According to DD-r2SCAN, an oxygen divacancy (V_O–V_O) in cubic scandium(III) oxide [Ia-3] (in its lowest form at each charge) (remark: the supercell may bias an open shell's anisotropy; not checked against measurements) has a lowest of the three principal elastic dipole components, charge -1, Fermi level pinned to the VBM (positive = lattice dilation) of -0.4 eV, a middle principal elastic dipole moment at charge -1, Fermi level at VBM (sign convention: positive expands the crystal) of 1.5 eV and an elastic dipole tensor, max. principal value (q = -1, EF at VBM, > 0 for expansion) of 4.3 eV.
At the r2SCAN level, the (10-13)[1-210] symmetric tilt grain boundary in hcp Hf shows a r_max of interstitial sites (site centre to nearest nucleus) of 2.46 Å.
According to transition-state theory on r2SCAN+rVV10, MoCl5 adsorbed on a full inhibitor layer of p-toluidine (bound by toluidine → C7H8N* + ½ H2; 2.0 per nm²), less one molecule per cell, on clean Mo(110) surface (1.54 nm² cell) (remark: not checked against measurements; with estimated vibrations) has an Arrhenius activation energy Ea,des for desorption of the intact molecule, T = 400 °C of 5.59 eV, a log₁₀ of the Arrhenius prefactor for desorption of the intact molecule, in s⁻¹, at 400 °C of 18.1, a log10 k_des (k_des in s⁻¹) for desorption of the intact molecule at 250 °C of -35.8, a log10 k_des (k_des in s⁻¹) for desorption of the intact molecule at 400 °C of -23.8 and a log10 k_des (k_des in s⁻¹) for desorption of the intact molecule at 550 °C of -16.2.
At the r2SCAN+rVV10 on rescaled PBEsol geometries level, the step along [1-11] on the (110) surface of Ta [Im-3m] (unreconstructed, one layer high, from the vicinal (5 4 -1) surface with terraces 12.1 Å wide) (remark: this method missed its lab check; run without spin, though a magnetic state lies lower) shows an energy to form one repeat length of step edge of 541 meV and a step line energy of 189.0 meV/Å.
According to r2SCAN, a Zn atom (bonded to 4 O at 1.96 to 2.10 Å) (the lower in coupling of 2 such) in amorphous InZnO_x (In/Zn = 1/3) (defect-free, quenched sample 4) (remark: such values missed their lab check; a learned potential made the glass) has a C_Q(⁶⁷Zn) of 16.1 MHz and a quadrupolar asymmetry parameter ηQ of 0.14.
At the r2SCAN+rVV10 level, the reaction [C6H4N3]* + Ru(tmm)(CO)3 → [C6H4N3]Ru(tmm)(CO)2* + CO (Ru(tmm)(CO)3 = tricarbonyl(trimethylenemethane)ruthenium) at a full inhibitor layer of benzotriazole (bound by benzotriazole + NH2* → C6H4N3* + NH3; 3.4 per nm²), less one molecule per cell, on amorphous Si3N4, surface groups: 4.3 NH2/nm² + 4.3 NH/nm² (1.16 nm² cell) (remark: not checked against measurements; its edge-sharing tetrahedra may be unusually reactive; one patch of a glass that a learned potential made; the slab has a lower form) shows a ΔE_rxn (separated reactants → adsorbed products) of 0.67 eV and a reaction energy from the separated reactants to the separated products of 0.68 eV.
At the HSE06-D3//r2SCAN+rVV10 level, W(NtBu)2(NMe2)2 adsorbed on dried amorphous SiO2, with strained, exposed Si and 1.4 free OH per nm² (coverage 0.34 per nm², intact) (remark: the same calculation in r2SCAN+rVV10 missed its lab check; one small patch, and a learned potential made the glass; the surface is metastable, as it has a lower form) shows an adsorption energy, defined as E(adsorbate/surface) − E(surface) − E(free adsorbate) of -3.23 eV.
At the r2SCAN on HSE06 geometries level, an oxygen divacancy (V_O–V_O) in hafnium dioxide [Pca2_1] (charge +1, spin 1/2, on the O site with 3 Hf at a mean 2.10 Å and the O site with 4 Hf at a mean 2.18 Å, about C1 symmetry, nucleus: Hf with 6 O at 2.10 to 2.21 Å, with the most spin) (remark: hardly checked against measurements for such a metal; the electron may be partly the host's own; the orbital term is left out, and may be large; the isotropic part lacks core polarization) shows an isotropic hyperfine coupling constant of ¹⁷⁷Hf of 171 MHz and an axial part (A∥ − A_iso)/2 of the ¹⁷⁷Hf hyperfine tensor of 11.5 MHz.
According to HISS + transition-state theory with a kT/h prefactor, a threefold-coordinated Ge atom with one dangling bond and three Ge neighbours, near the interface between SiO2 and Ge(001) (0.7 Å into the Ge from interface 1, total charge +1, reaction: Ge-H + H on an anion → bare Ge + H2) (remark: one path at one site in one model; not checked against measurements) has a log10(k_rev/s⁻¹) with zero-point energy correction at 125 °C of 8.2 and a log10(k_rev/s⁻¹) with zero-point energy correction at 400 °C of 10.4.
At the LDA level, the P21/c monoclinic phase of ZrO2 with La dopants at 6.25% of cation sites and charge-neutralizing O vacancies at 1.56% of sites (clamped to the polar phase's (001) plane at +2% biaxial strain, in its own lowest orientation, one quasi-random Zr30La2O63 cell) (remark: not checked against measurements) shows a pseudocubic lattice parameter, shortest axis of 5.138 Å, a length of the middle pseudocubic axis of 5.142 Å and a longest pseudocubic axis of 5.344 Å.
At the HSE06-D3(BJ)//r2SCAN+rVV10 level, the reaction SiH3(g) + Cl* → SiH3Cl(g) (abstraction by a radical) at a surface Si atom on Cl:Si(111) surface (1.15 nm² cell) (remark: r2SCAN+rVV10 missed its lab check on barriers; a barrierless path may exist) shows a forward barrier from the adsorbed state of 0.18 eV, an energy of the transition state with respect to the infinitely separated reactants of -0.02 eV, a backward activation energy from the adsorbed product complex of 0.89 eV and an overall barrier Eb (biggest climb from any state to a downstream state, up to and including desorption) of 0.38 eV.
At the r2SCAN+rVV10 level, cation-codoped polar orthorhombic ZrO2 containing Ba (6.25% of cation sites) and W (6.25% of cation sites) (stress-free, one quasi-random Zr28Ba2W2O64 cell) shows an effective coordination number around O of 3.0 and a mean bond length at O sites of 2.118 Å.
At the r2SCAN-D4/SMD//B3LYP-D4 level, Si-O cleavage by aqueous HF/HCl in a Si(OH)3-OSi(OH)3 cluster representing SiO2 (3 further explicit waters, etchant at 1 mol/L, its parts already together, associative path) (remark: this method missed its lab check) shows a ΔG‡ at 25 °C (maximum rise in G from the reactants or any prior minimum) of 42.8 kJ/mol and a log10(k_Eyring/s⁻¹) per bond at 25 °C with 1 mol/L pre-associated etchant of 5.3.
According to transition-state theory on r2SCAN+rVV10, the reaction [C5H4N]* + Ru(chd)(CO)3 → [C5H4N]Ru(chd)(CO)2* + CO (Ru(chd)(CO)3 = tricarbonyl(1,3-cyclohexadiene)ruthenium) at a full inhibitor layer of pyridine (bound by pyridine → C5H4N* + ½ H2; 4.5 per nm²) on bare TiN(100) (1.78 nm² cell, gas at 10 Pa) (remark: not checked against measurements; from a constrained structure, not a true saddle; its electronic state is in doubt; the final products' energy is unknown; with estimated vibrations) has a log10 of the net rate per site in s⁻¹ at 150 °C, ignoring competing reactions of -74.1, a log10 of the net rate per site in s⁻¹ at 250 °C, ignoring competing reactions of -60.5 and a log10 of the net rate per site in s⁻¹ at 350 °C, ignoring competing reactions of -51.2.
At the HSE06 level, N replacing O, with added F, close to the interface of the a-SiO2/a-InGaZnO4 heterostructure, model no. 2 (3.5 Å into the amorphous InGaZnO4 from interface 1) (remark: one site in one model; one charge is only metastable; the glass itself may hold the carrier; includes a wider rearrangement of the stack; this method missed its lab check) shows a Fermi level above the amorphous InGaZnO4 VBM at which charge states +1 and 0 have equal formation energy of 2.66 eV.
At the harmonic transition-state theory on optB88-vdW//rev-vdW-DF2 level, the loss of one H atom from adsorbed CH3C(CH2)CC(CH2)CH3 to the Ru(10-11) surface, leaving CH3C(CH)CC(CH2)CH3* and H* (remark: the same calculation in rev-vdW-DF2 missed its lab check on barriers) shows a log10 of the rate constant of the forward reaction in s⁻¹ at 200 °C of 11.3, a log10 of the rate constant of the forward reaction in s⁻¹ at 300 °C of 11.7, a log10 of the rate constant of the forward reaction in s⁻¹ at 400 °C of 11.9 and a 300 °C reverse rate constant per site at unit coverages, log10(k/s⁻¹) of 8.0.
At the harmonic transition-state theory on RPBE//rev-vdW-DF2 level, SiF3CH3* dissociation to SiF2CH3* + F* over F-precovered (14.5 nm⁻²), Si-terminated tetragonal MoSi2(112) (1.24 nm² cell) (remark: the surface itself rearranges; the layer rearranges into a lower form than its reference; an adsorbed state may be short-lived; the layer has a lower arrangement that the search missed; counts from the reactant's rearranged layer; the top may be too high, as its layer is in a higher form than the reactant's; may include a further rebuilding of the surface; the reactant is unbound in this method, so this means little) shows a log10 of the rate constant of the forward reaction in s⁻¹ at 200 °C of -20.8, a log10 of the rate constant of the forward reaction in s⁻¹ at 300 °C of -15.1 and a log10 of the rate constant of the forward reaction in s⁻¹ at 400 °C of -11.1.
According to rev-vdW-DF2 on r2SCAN+rVV10 geometries, Ag adatom on a free-standing 1H-WSe2 monolayer with two neighbouring V_Se2 column vacancies, top and bottom Se missing in each (remark: the same calculation in r2SCAN+rVV10 missed its lab check) has a −ΔE_ads at the most stable site, relative to the free atom of 2.26 eV, an ETS − E_free atom for penetration through the sheet of -0.16 eV, an energy at the most stable site relative to an adatom on the pristine sheet of -1.68 eV and an energy change from an adatom on the pristine sheet to the transition state for crossing the sheet of 0.42 eV.
At the r2SCAN-D4//ωB97X-D3(BJ) level, gaseous BMe(NEt2) (name: (diethylamido)(methyl)boron) (remark: not checked against measurements; more diffuse functions might bind the anion more; the ion is at best metastable) shows an adiabatic EA of -0.26 eV and a VDE (anion) of -0.05 eV.
At the r2SCAN + Landauer transport level, the CsCl-type RuAl(110) / about 10 Å of melt-quenched Ti3SiN4 / CsCl-type RuAl(110) junction (the lowest in energy of 3 small samples, listed from the bottom up, close-packed rows parallel) (remark: this method missed its lab check on sharp joins of pure metals; a learned potential made the glass) shows an area-specific resistance of 8.83 fΩ m², a R̄ of 92.3 % and a ballistic Landauer conductance per unit area of 0.1046 ×10¹⁵ S/m².
At the r2SCAN level, a Zn atom (bonded to 4 O; 3.44 Å from the defect) at an O vacancy (charge +2; the missing O was bonded to 2 In and 1 Ga; nearest metals In at 2.5 Å, In at 2.6 Å, Ga at 2.6 Å, Ga at 3.2 Å and Zn at 3.2 Å) in a-InGaZnO4 (cooling rate 3 K/ps) (remark: such values missed their lab check; a learned potential made the glass) shows a C_Q(⁶⁷Zn) of 20.3 MHz and a quadrupolar asymmetry parameter ηQ of 0.76.
At the HSE06 + one-dimensional multiphonon theory level, substitutional W on the Sn site (W_Sn) in rutile stannic oxide (net spin 0 μB at charge +2 and 1 μB at charge +1) (remark: other routes probably dominate; such values missed their lab check badly, and real capture can be far faster) shows a hole capture cross-section σp at 300 K via direct multiphonon emission, defect charge q = +1 before capture of 1.5e-24 cm², a hole capture cross-section σp at 450 K via direct multiphonon emission, defect charge q = +1 before capture of 1.9e-23 cm² and a hole trapping coefficient at 300 K via direct multiphonon emission, trap charge state +1 prior to capture of 1.5e-17 cm³/s.
According to scalar-relativistic r2SCAN, a single gas-phase pair of neutral Cr and Se atoms (lowest electronic state found, spin-unrestricted) has a twice the total spin projection (2S_z) at 0.25 Å of 2, a twice the total spin projection (2S_z) at 0.3 Å of 2, a twice the total spin projection (2S_z) at 0.35 Å of 0.00, a twice the total spin projection (2S_z) at 0.4 Å of 0.00, a twice the total spin projection (2S_z) at 0.45 Å of 0.00 and a twice the total spin projection (2S_z) at 0.5 Å of 0.00.
According to r2SCAN ΔSCF on HSE06 geometries, an O atom (bonded to 1 H at 0.98 Å, 1 Zn at 2.13 Å and 2 In at 2.20 to 2.32 Å; bonded to the added H; 7.3 Å into the amorphous In3GaZn2O8 from the interface) at an O vacancy with added 2 H (charge +4; 5.7 Å into the amorphous In3GaZn2O8 from the interface) in a stack of amorphous Al2O3/amorphous In3GaZn2O8 heterostructure (remark: atoms' shifts narrowly missed their lab check; one small model of the interface; includes a wider rearrangement of the stack; the passivant doesn't stay bonded at the defect; the defect has rebonded away from its first site) has a change in the same atom's O 1s binding energy on introducing the defect of 3.10 eV.
According to PBEsol, the (021) twin in MnP-type NiSi (remark: not checked against measurements) has an EGB of 1.197 J/m^2.
At the r2SCAN level, an Co atom dissolved interstitially in amorphous GeSe2 (charge +2, mean over cells' lowest sites) (remark: this method missed its lab check; a learned potential made the glass; the guest binds to a flaw of the glass in some cells) shows a shortest interatomic distance from Co of 2.38 Å.
At the HSE06 (relaxed in HSE06) + transition-state theory with r2SCAN prefactors level, V_O in amorphous Ga-Zn-O (Ga:Zn = 1:2 at. ratio) (156-atom sample no. 6) (remark: a learned potential made the glass; not checked against measurements) shows a log10 D_eff [cm²/s] (T = 100 °C, EF = CBM, trapping at q = 0) of -27.2, a log10 D_eff [cm²/s] (T = 200 °C, EF = CBM, trapping at q = 0) of -21.6, a log10 D_eff [cm²/s] (T = 300 °C, EF = CBM, trapping at q = 0) of -18.0 and a log10 D_eff [cm²/s] (T = 400 °C, EF = CBM, trapping at q = 0) of -15.5.
At the r2SCAN level, an In atom (bonded to 6 O; 2.85 Å from the defect) at interstitial H (charge +1; as a hydroxyl; nearest metals Zn at 2.7 Å, In at 2.7 Å, In at 2.9 Å, Zn at 3.0 Å and In at 3.2 Å) in amorphous InZnO_x (In/Zn = 2/1) (remark: such values missed their lab check, which had only other elements; a learned potential made the glass) shows a ¹¹⁵In quadrupolar coupling constant C_Q of 192 MHz and a quadrupolar asymmetry parameter ηQ of 0.89.
According to r2SCAN + SOC, rocksalt lutetium monosulfide [Fm-3m] (remark: not checked against measurements; the phonons aren't converged) has a ρ₀λ product (constant mean free path approximation) of 9.50 ×10⁻¹⁶ Ω m².
According to r2SCAN + Boltzmann transport, bcc metallic lithium has an EMFP at 295 K (ρλ product / phonon-limited resistivity) of 9.79 nm and a current-weighted electron mean free path at 295 K of 12.8 nm.
According to optB88-vdW//rev-vdW-DF2, the H2O + Cl → HCl + OH reaction with all species adsorbed on Co/Si-terminated CoSi2(110) (remark: not checked against measurements) has a reaction energy at infinite separation of the adsorbed species of 0.29 eV.
According to HSE06 (partly with r2SCAN force constants) + T-matrix and Boltzmann transport, substitutional Rh on the C site (Rh_C) in 4H-carborundum (4H polytype, quasi-cubic (k) C site, charge +1, no free-carrier scattering, averaged over directions) (remark: the same calculation in r2SCAN missed its lab check on dopants that give free carriers; the defect's scattering is probably a little low; rough, as it's largely extrapolated to long waves; from a small supercell, whose images affect the defect strongly) has a phonon heat conductivity for 1 × 10²¹ defects per cubic centimeter at 300 K of 47.3 W/m·K.